First-principles data

At the r²SCAN level, an O atom (bonded to 2 Ga and 1 Zn at 1.85 to 1.94 Å) in amorphous Ga-Zn oxide (Ga:Zn = 2:1) (defect-free, quenched sample 7) (remark: such values missed their lab check; a learned potential made the glass) shows a ¹⁷O quadrupolar coupling constant C_Q of 5.27 MHz and an EFG asymmetry parameter η of 0.76.
At the DD-PBE0 on HSE06 geometries level, Cd at the Si position (Cd(Si)) in 4H-SiC (4H polytype, charge +1, spin 3/2, on the hexagonal site of Si, about C3v symmetry, nucleus: Si with 4 C at 1.86 to 1.89 Å, 1.86 Å from the atom with the most spin, mean of 6 alike) shows a Voronoi spin population of the atom of 0.009 electrons.
At the r²SCAN+rVV10 level, tetragonal (P42/nmc) ZrO2 with La on 6.25% of the cation sites and compensating vacancies on 1.56% of the O sites (clamped to the polar phase's (001) plane at -3% biaxial strain, in its own lowest orientation, one quasi-random Zr30La2O63 cell) (remark: this method missed its lab check) shows a relative energy with respect to the ferroelectric Pca2_1 film of -24.2 meV per formula unit.
According to rev-vdW-DF2, the band of the bend of CH bonded to two C and Mo (mixed with the bend of CH bonded to two C and two Mo; C-C stretch of CH bonded to two C and Mo; the 4th highest in wavenumber of 6 such; one mode per cell) at the reacting site after the step aniline → NHPh* + H* (aniline dissociates at a bond to H) on clean (110) surface of molybdenum (supercell cross-section 1.1 nm²) (remark: not checked against measurements; the product may have lower forms) has an infrared band strength per cell for out-of-plane polarisation of 0.7 km/mol.
According to LAK on r²SCAN geometries, an H atom (of a hydroxyl; nearest O at 0.986 and 1.86 Å; its O has Ga at 1.87 Å (which has 4 O), Ga at 1.96 Å (5 O)) at interstitial H (charge -1; as a hydroxyl; nearest metals Ga at 2.5 Å, Ga at 2.5 Å, Ga at 2.7 Å, Ga at 2.9 Å and Ga at 3.1 Å) in amorphous Ga2O3 (remark: such values missed their lab check, which had only other elements; a learned potential made the glass; metals trap two of the electrons) has an electric quadrupole coupling constant C_Q of the ²H nucleus of 0.224 MHz and an EFG asymmetry parameter η of 0.11.
According to r²SCAN+rVV10 with PBEsol's Born charges and ε∞, perovskite SrZrO3 with 2 Y substituting for Zr and 1 O vacancy per 8 formula units (most stable configuration found, fully relaxed, Pm symmetry, pseudocubic a ≤ b ≤ c, clamped single-domain values at 0 K) (remark: not checked against measurements; the cell is polar, so this may be a frozen ferroelectric's response) has a secant permittivity along a between ±1 MV/cm of 38.4, an electric-field-induced polarisation in the a direction at 1 MV/cm of 3.31 μC/cm2 and a stored energy density at 1 MV/cm along a of 1.65 J/cm³.
At the r²SCAN ΔSCF on r²SCAN+rVV10 geometries level, a surface O atom (bonded to 2 H and Al; donating an H bond to Cl, donating an H bond to O; level with the adsorbate-free surface's top heavy atom) beside intact adsorbed ZrCl4 on AlN(0001), with OH on three in four of the top Al atoms and H2O on the rest (coverage 1.00 per nm²) (remark: its lab check passed, but had no case like this; the slab has an unscreened polarization field; the surface is metastable, as it has a lower form; partly dissociated, with a bond stretched by over 18%; the slab's own field lowers the top's lines by roughly 0.55 eV against the substrate's; a bond of the surface opens) shows an O 1s core ionization energy (relative to the vacuum level of the surface with no adsorbate, calibrated using one experimental peak) of 538.10 eV.
At the optB88-vdW//rev-vdW-DF2 level, the splitting of surface-bound Si3H8 into adsorbed SiH3SiHSiH3 and one hydrogen adatom on the silicon-terminated (10-12) face of NbSi2 precovered with 6.5 bromine atoms per square nanometer (cell cross-section 1.53 nm^2) (remark: the same calculation in rev-vdW-DF2 missed its lab check on clean surfaces' barriers; the surface itself rearranges; the layer rearranges into a higher form than its reference, and a lower one may exist; an adsorbed state may be short-lived; the barrier may be far too high, as the top wasn't joined to the reactant; getting through the layer probably has a higher barrier; no saddle, as the path falls straight to the products) shows a maximum energy along the proposed path relative to the separately adsorbed products of 1.00 eV.
At the PBEsol on rescaled r²SCAN geometries level, a free-standing 0.74 nm diameter [0001] nanowire of Re (P63/mmc) (13-atom repeat unit) shows a highest atom-resolved magnetic moment of 0.20 μB, a minimum local magnetic moment (negative if antiparallel to the largest) of -0.04 μB and a sum of local magnetic moments per 13-atom cell of 1.34 μB.
At the DD-r²SCAN level, a Mo interstitial defect (Mo(i)) in sapphire (Al2O3) (total spin moment of 2 μB in the +4 charge state and 3 μB in the +3 charge state) (remark: the same atoms are lower as another defect; an unsure charge correction; such barriers missed their lab check, and real ones can be far lower) shows a nonradiative hole capture barrier in the Marcus approximation, charge state +3 before capture of 0.22 eV.
At the harmonic transition-state theory on RPBE//rev-vdW-DF2 level, the reaction MoO2I2* → MoO2I* + I* on Mo/Si-terminated tetragonal MoSi2(110) (remark: it probably has a faster way to split) shows a log10 of the forward rate constant in s⁻¹ at 200 °C of 11.1, a log10 of the forward rate constant in s⁻¹ at 300 °C of 11.3, a log10 of the forward rate constant in s⁻¹ at 400 °C of 11.4, a 300 °C reverse rate constant per site at unit coverages, log10(k/s⁻¹) of 10.5 and a log10 of the reactive uptake coefficient per gas-surface collision at T = 300 °C of 0.0.
At the rev-vdW-DF2 level, Ti(HN(CH3)2)(N(CH3)2)Cp(NH) adsorbed on N/Ti-terminated TiN(100) (remark: some starts fell apart, so it may be short-lived) shows a net Bader charge of the adsorbate of -0.48 e, an adsorption-induced work function shift Δφ for a surface area of 1.34 nm² per adsorbate of -0.78 eV and a highest harmonic wavenumber of the adsorbate of 3390 cm-1.
At the HSE06 on r²SCAN geometries level, an O atom (neighbours Ga at 1.80 Å (which has 3 O), Ga at 1.95 Å (5 O), Zn at 1.95 Å (4 O); 2.7 Å from the defect) at an O vacancy (charge +2; the missing O was bonded to 1 In, 1 Ga and 1 Zn; nearest metals Ga at 2.4 Å, Zn at 2.6 Å, In at 2.6 Å, Ga at 2.8 Å and Ga at 2.9 Å) in amorphous indium gallium zinc oxide with an atomic ratio of In:Ga:Zn = 1:4:1 (remark: such values missed their lab check; a learned potential made the glass) shows a ¹⁷O quadrupolar coupling constant C_Q of 6.74 MHz and an EFG asymmetry parameter η of 0.51.
According to r²SCAN+rVV10, the Si adatom on single-layer 1T-PtSe2 (remark: the adatom is metastable, as it's lower once it enters or rearranges the surface) has a minimum adatom–Pt distance in the ground-state adsorption geometry of 2.34 Å, an adsorption height at the most stable site, measured from the clean surface's topmost atom of 0.94 Å, an atoms-in-molecules (AIM) charge at the lowest-energy site of 1.04 e and an abs(μ_spin) on the adatom (Hirshfeld, lowest site) of 0.00 μB.
At the rev-vdW-DF2 level, N adatom on a freestanding 1T-phase PtS2 monolayer (remark: the same atoms are lower as another defect; such values missed their lab check) shows a (+/0) donor level above the valence band of -0.09 eV, a donor ionization energy (+/0) of 1.85 eV, a charge-state transition energy E(+1/0) on the absolute vacuum scale of -6.65 eV, an acceptor ionization energy (0/-) of 0.98 eV, a (0/-) acceptor level below the conduction band of 0.78 eV and a charge-state transition energy E(0/-1) on the absolute vacuum scale of -5.58 eV.
According to r²SCAN, an O atom (bonded to 2 In and 2 Zn; 2.26 Å from the defect) at interstitial H (charge -1; as a hydroxyl; nearest metals Zn at 2.5 Å, Zn at 2.7 Å, In at 2.8 Å, In at 2.8 Å and In at 2.9 Å) in amorphous InZnO_x (In/Zn = 5/1) (remark: not checked against measurements; a learned potential made the glass; it may ionize in a larger cell; metals trap two of the electrons, and in HSE06 such forms are almost never as stable as charge +1; without the cell's charged background, about 0.2 eV higher per unit of positive charge; with the core hole its sign may differ) has an initial-state O 1s core-level binding energy shift relative to the O average in the defect-free film of -0.06 eV and an O 1s binding energy shift in the initial-state approximation, relative to the same atom without the defect of -0.01 eV.